Simulation summary

Sr10Fe10O29 (strontium iron oxide) [No. 47] by PBEsol+DMFT at 600 K with no U on the anions -> light transmittance τv (metal film, thickness 10 nm, DMFT) 56 %, DMFT optical conductivity integrated up to 0.5 eV, normalized to the band-structure value 21 %, α_sol (flat metal surface, DMFT) 69 %, optical absorption coefficient α at λ = 633 nm (DMFT) 21.9 per μm, reflectance at a wavelength of 633 nm from dynamical mean-field theory 24 %, energy gap of the paramagnetic state in the DFT+DMFT calculation of optical properties 0.0 eV
Fe6Ga2B [P-62m] by r2SCAN -> volume 12 Å³ per atom
ordered chalcopyrite P2SnZn, temperature: 900, bands: hse06, carriers: electrons, doping: 19 by strained cells' stresses (r2SCAN) -> longitudinal elastic modulus (AMSET input) 132 GPa
AlS (aluminum sulfide) [No. 160] by r2SCAN with the gap of HSE06, with independent particles -> max. principal optical refractive index extrapolated to zero photon energy 2.44, effective single-oscillator energy 5.7 eV
Au2InGe (gold indium germanide) [No. 59] by r2SCAN -> magnetic moment 0.0 μB/atom
Y2GaN3 (yttrium gallium nitride) [No. 15] by r2SCAN -> ρ 5.91 g/cm^3, ΔE vs. competing phases 169 meV/atom, crystal binding energy relative to isolated atoms 5.60 eV per atom
L12 AlNi3 by r2SCAN -> enthalpy of formation -0.4 eV per atom [lab value: formation enthalpy -36.6 kcal/mol (L1_2)]
Cd3BeSe4 [P-43m] by Boltzmann equation in the hybrid HSE06 -> HSE06 BTE fraction of phonon thermal conductivity arising from intermode tunneling at 300 K 2.12 %, HSE06 Boltzmann-transport lattice thermal conductivity anisotropy (highest/lowest direction) at 300 K 1.00, phonon thermal conductivity κph in the direction where it is lowest, from the Boltzmann equation with HSE06 at 300 K 6.10 W/(m K), mean relative phonon linewidth at 300 K (BTE, HSE06) 1.13 %, orientation-averaged phonon thermal conductivity at 300 K calculated with the HSE06 hybrid functional 6.1 W/(m K)